First-principles data

Task: estimate the rev-vdW-DF2 result for the decomposition of surface-bound SiBr3CH3 to surface-bound SiBr3 and CH3 on silicon-terminated tetragonal WSi2(112) (remark: this method missed its lab check).
Answer: forward barrier E_a,fwd, referenced to the adsorbed reactant 1.46 eV and transition-state level on the energy profile, with the gas-phase reactant as zero 0.94 eV